Compound & Case & Functional & Remark & ω$_{harm}$ [1/cm] & Harmonic wavenumber with deuterium substituted for hydrogen [1/cm] \\
\hline
hydroxylated (001) surface of monoclinic HfO$_2$ with 7.6 bridging OH groups per nm² & band of the Mo-O stretch of O bonded to Hf and Mo (one mode per cell) at the reacting site before the step O-H* + O-MoO2Cl* → (O)2MoO2* + HCl (earlier: MoO2Cl2 binds at O-H and loses Cl as HCl), 1.1 nm² per periodic cell & r2SCAN+rVV10 & such values missed their lab check in r2SCAN+rVV10 & 876 & 875 \\